Computed values

LAK on r2SCAN geometries predicts that an In atom (bonded to 5 O; 3.13 Å from the defect) at interstitial H (charge +1; as a hydroxyl; nearest metals Ga at 2.3 Å, Ga at 2.5 Å, In at 2.7 Å, In at 3.1 Å and In at 3.3 Å) in amorphous In-Ga oxide (In:Ga = 2:1) (remark: such values missed their lab check, which had only other elements; a learned potential made the glass; includes a lasting rearrangement of the glass) has a C_Q (e²qQ/h) of ¹¹⁵In of 134 MHz.